Calculated properties

Crystal & Space group & Method & Result \\
\hline
Hf₃Te₂ & I4/mmm, no. 139 & r²SCAN+rVV10 & plasma frequency 3.09 eV; rms Fermi velocity 4.92 ×10⁵ m/s; resistivity times mean free path 26.2 ×10⁻¹⁶ Ω m²; lowest plasma frequency 1.29 eV; highest plasma frequency 3.67 eV; resistivity times mean free path along best axis 18.5 ×10⁻¹⁶ Ω m² \\
Ti₄O₃N & Pm-3m, no. 221 & r²SCAN & plasma frequency 6.43 eV; rms Fermi velocity 5.15 ×10⁵ m/s; resistivity times mean free path 6.30 ×10⁻¹⁶ Ω m²; spin polarisation of current -1 % \\
La₂Cu₅Ga & Cmcm, no. 63 & r²SCAN & plasma frequency 3.22 eV; rms Fermi velocity 3.39 ×10⁵ m/s; resistivity times mean free path 17.2 ×10⁻¹⁶ Ω m²; lowest plasma frequency 2.50 eV; highest plasma frequency 3.87 eV; resistivity times mean free path along best axis 12.5 ×10⁻¹⁶ Ω m² \\
ordered ScMg₀.₅Zn₁.₅ & P4/mmm, no. 123 & r²SCAN & plasma frequency 4.36 eV; rms Fermi velocity 5.06 ×10⁵ m/s; resistivity times mean free path 14.6 ×10⁻¹⁶ Ω m²; lowest plasma frequency 4.33 eV; highest plasma frequency 4.40 eV; resistivity times mean free path along best axis 14.3 ×10⁻¹⁶ Ω m² \\
SrAg₄In & F-43m, no. 216 & r²SCAN & plasma frequency 5.04 eV; rms Fermi velocity 6.75 ×10⁵ m/s; resistivity times mean free path 13.9 ×10⁻¹⁶ Ω m² \\
Ba₄SrAl₅Ge & P-6m2, no. 187 & r²SCAN & plasma frequency 2.18 eV; rms Fermi velocity 5.10 ×10⁵ m/s; resistivity times mean free path 56.7 ×10⁻¹⁶ Ω m²; lowest plasma frequency 1.75 eV; highest plasma frequency 2.37 eV; resistivity times mean free path along best axis 49.5 ×10⁻¹⁶ Ω m² \\
Y₄PTeS₂ & P2/m, no. 10 & r²SCAN & plasma frequency 3.59 eV; rms Fermi velocity 5.77 ×10⁵ m/s; resistivity times mean free path 23.6 ×10⁻¹⁶ Ω m²; lowest plasma frequency 2.73 eV; highest plasma frequency 4.01 eV; resistivity times mean free path along best axis 19.4 ×10⁻¹⁶ Ω m² \\
NdNi₂In & Pmma, no. 51 & r²SCAN & plasma frequency 3.69 eV; rms Fermi velocity 4.30 ×10⁵ m/s; resistivity times mean free path 16.6 ×10⁻¹⁶ Ω m²; lowest plasma frequency 3.22 eV; highest plasma frequency 3.99 eV; resistivity times mean free path along best axis 14.3 ×10⁻¹⁶ Ω m² \\
Pt₄Cu₃Sb & I4/mmm, no. 139 & r²SCAN & plasma frequency 6.19 eV; rms Fermi velocity 8.25 ×10⁵ m/s; resistivity times mean free path 11.1 ×10⁻¹⁶ Ω m²; lowest plasma frequency 5.67 eV; highest plasma frequency 7.13 eV; resistivity times mean free path along best axis 8.67 ×10⁻¹⁶ Ω m² \\
Y₂Au₅Zn₃ & Cmc2₁, no. 36 & r²SCAN & plasma frequency 3.42 eV; rms Fermi velocity 4.44 ×10⁵ m/s; resistivity times mean free path 20.1 ×10⁻¹⁶ Ω m²; lowest plasma frequency 2.22 eV; highest plasma frequency 4.53 eV; resistivity times mean free path along best axis 12.0 ×10⁻¹⁶ Ω m² \\
Mn₂TiAl & P4/mmm, no. 123 & r²SCAN & plasma frequency 3.00 eV; rms Fermi velocity 3.64 ×10⁵ m/s; resistivity times mean free path 20.1 ×10⁻¹⁶ Ω m²; lowest plasma frequency 0.20 eV; highest plasma frequency 3.67 eV; resistivity times mean free path along best axis 13.4 ×10⁻¹⁶ Ω m² \\
SrScIn₂ & P4/mmm, no. 123 & r²SCAN & plasma frequency 4.21 eV; rms Fermi velocity 7.22 ×10⁵ m/s; resistivity times mean free path 21.8 ×10⁻¹⁶ Ω m²; lowest plasma frequency 3.00 eV; highest plasma frequency 4.70 eV; resistivity times mean free path along best axis 18.3 ×10⁻¹⁶ Ω m² \\
PdCu₅ & Amm2, no. 38 & r²SCAN & plasma frequency 6.87 eV; rms Fermi velocity 8.47 ×10⁵ m/s; resistivity times mean free path 9.16 ×10⁻¹⁶ Ω m²; lowest plasma frequency 6.65 eV; highest plasma frequency 7.05 eV; resistivity times mean free path along best axis 8.90 ×10⁻¹⁶ Ω m² \\
BaPt₅Ge₂ & Immm, no. 71 & r²SCAN & plasma frequency 3.79 eV; rms Fermi velocity 5.53 ×10⁵ m/s; resistivity times mean free path 20.2 ×10⁻¹⁶ Ω m²; lowest plasma frequency 2.87 eV; highest plasma frequency 4.61 eV; resistivity times mean free path along best axis 14.0 ×10⁻¹⁶ Ω m² \\
Y₂Pd₃Ga₄Al & P-4m2, no. 115 & r²SCAN & plasma frequency 5.23 eV; rms Fermi velocity 6.12 ×10⁵ m/s; resistivity times mean free path 11.7 ×10⁻¹⁶ Ω m²; lowest plasma frequency 3.22 eV; highest plasma frequency 5.98 eV; resistivity times mean free path along best axis 8.93 ×10⁻¹⁶ Ω m² \\
Ta₃Nb₂Au & P4/mmm, no. 123 & r²SCAN & plasma frequency 5.18 eV; rms Fermi velocity 4.78 ×10⁵ m/s; resistivity times mean free path 9.31 ×10⁻¹⁶ Ω m²; lowest plasma frequency 3.63 eV; highest plasma frequency 5.80 eV; resistivity times mean free path along best axis 7.53 ×10⁻¹⁶ Ω m² \\
V2Ni8Pd & P-1 & r²SCAN & plasma frequency 2.34 eV; rms Fermi velocity 1.69 ×10⁵ m/s; resistivity times mean free path 16.7 ×10⁻¹⁶ Ω m²; lowest plasma frequency 2.06 eV; highest plasma frequency 2.55 eV; resistivity times mean free path along best axis 14.0 ×10⁻¹⁶ Ω m² \\
Pd₂Pt₉Zn & P4/mmm, no. 123 & r²SCAN & plasma frequency 5.30 eV; rms Fermi velocity 3.57 ×10⁵ m/s; resistivity times mean free path 7.38 ×10⁻¹⁶ Ω m²; lowest plasma frequency 4.32 eV; highest plasma frequency 5.72 eV; resistivity times mean free path along best axis 6.57 ×10⁻¹⁶ Ω m² \\
Zr3Au4Ge4 & Pm & r²SCAN & plasma frequency 1.01 eV; rms Fermi velocity 2.10 ×10⁵ m/s; resistivity times mean free path 116 ×10⁻¹⁶ Ω m²; lowest plasma frequency 0.90 eV; highest plasma frequency 1.12 eV; resistivity times mean free path along best axis 92.1 ×10⁻¹⁶ Ω m² \\
Sr₅Zn₂Sn & I4/mcm, no. 140 & r²SCAN & plasma frequency 1.99 eV; rms Fermi velocity 2.65 ×10⁵ m/s; resistivity times mean free path 36.1 ×10⁻¹⁶ Ω m²; lowest plasma frequency 1.08 eV; highest plasma frequency 2.32 eV; resistivity times mean free path along best axis 27.4 ×10⁻¹⁶ Ω m² \\
In₄GaSn & C2/m, no. 12 & r²SCAN & plasma frequency 5.42 eV; rms Fermi velocity 8.20 ×10⁵ m/s; resistivity times mean free path 15.0 ×10⁻¹⁶ Ω m²; lowest plasma frequency 4.86 eV; highest plasma frequency 5.94 eV; resistivity times mean free path along best axis 13.0 ×10⁻¹⁶ Ω m² \\
Ca₅Ag₂Sb & I4/mcm, no. 140 & r²SCAN & plasma frequency 2.09 eV; rms Fermi velocity 3.23 ×10⁵ m/s; resistivity times mean free path 38.8 ×10⁻¹⁶ Ω m²; lowest plasma frequency 2.03 eV; highest plasma frequency 2.20 eV; resistivity times mean free path along best axis 36.4 ×10⁻¹⁶ Ω m² \\
Ca₃Rh₄Sn₂ & C2/m, no. 12 & r²SCAN & plasma frequency 3.46 eV; rms Fermi velocity 4.06 ×10⁵ m/s; resistivity times mean free path 18.7 ×10⁻¹⁶ Ω m²; lowest plasma frequency 2.24 eV; highest plasma frequency 4.64 eV; resistivity times mean free path along best axis 11.8 ×10⁻¹⁶ Ω m² \\
YZnGa₃ & C2, no. 5 & r²SCAN & plasma frequency 3.50 eV; rms Fermi velocity 6.35 ×10⁵ m/s; resistivity times mean free path 27.7 ×10⁻¹⁶ Ω m²; lowest plasma frequency 3.19 eV; highest plasma frequency 3.94 eV; resistivity times mean free path along best axis 23.4 ×10⁻¹⁶ Ω m² \\
ordered CaMgGe₀.₅Si₀.₅ & P-6m2, no. 187 & r²SCAN & plasma frequency 2.02 eV; rms Fermi velocity 6.02 ×10⁵ m/s; resistivity times mean free path 76.3 ×10⁻¹⁶ Ω m²; lowest plasma frequency 1.91 eV; highest plasma frequency 2.22 eV; resistivity times mean free path along best axis 72.2 ×10⁻¹⁶ Ω m² \\
Au₂Zn₈In & C2/m, no. 12 & r²SCAN & plasma frequency 6.55 eV; rms Fermi velocity 10.4 ×10⁵ m/s; resistivity times mean free path 12.8 ×10⁻¹⁶ Ω m²; lowest plasma frequency 5.30 eV; highest plasma frequency 7.16 eV; resistivity times mean free path along best axis 11.1 ×10⁻¹⁶ Ω m² \\
Sc₃Pt₄In & R-3m, no. 166 & r²SCAN & plasma frequency 5.26 eV; rms Fermi velocity 6.15 ×10⁵ m/s; resistivity times mean free path 11.6 ×10⁻¹⁶ Ω m²; lowest plasma frequency 5.09 eV; highest plasma frequency 5.35 eV; resistivity times mean free path along best axis 11.2 ×10⁻¹⁶ Ω m² \\
SrLa₂P & R3m, no. 160 & r²SCAN+rVV10 & plasma frequency 1.35 eV; rms Fermi velocity 3.00 ×10⁵ m/s; resistivity times mean free path 83.4 ×10⁻¹⁶ Ω m²; lowest plasma frequency 1.31 eV; highest plasma frequency 1.37 eV; resistivity times mean free path along best axis 82.3 ×10⁻¹⁶ Ω m² \\
CrMn₅Co₂ & I4/mmm, no. 139 & r²SCAN & plasma frequency 2.73 eV; rms Fermi velocity 3.14 ×10⁵ m/s; resistivity times mean free path 22.3 ×10⁻¹⁶ Ω m²; lowest plasma frequency 2.71 eV; highest plasma frequency 2.74 eV; resistivity times mean free path along best axis 22.0 ×10⁻¹⁶ Ω m² \\
Sc3PtIn3Ge2 & P-62m & r²SCAN & plasma frequency 3.09 eV; rms Fermi velocity 3.45 ×10⁵ m/s; resistivity times mean free path 19.8 ×10⁻¹⁶ Ω m²; lowest plasma frequency 2.66 eV; highest plasma frequency 3.28 eV; resistivity times mean free path along best axis 18.0 ×10⁻¹⁶ Ω m² \\
VW₂Mo₃ & Cmmm, no. 65 & r²SCAN & plasma frequency 6.89 eV; rms Fermi velocity 7.92 ×10⁵ m/s; resistivity times mean free path 8.78 ×10⁻¹⁶ Ω m²; lowest plasma frequency 6.74 eV; highest plasma frequency 7.17 eV; resistivity times mean free path along best axis 8.36 ×10⁻¹⁶ Ω m² \\
SrCuIrO5 & C2/c & r²SCAN+U & plasma frequency 0.21 eV; rms Fermi velocity 0.96 ×10⁵ m/s; lowest plasma frequency 0.08 eV; highest plasma frequency 0.26 eV; resistivity times mean free path along best axis 754 ×10⁻¹⁶ Ω m² \\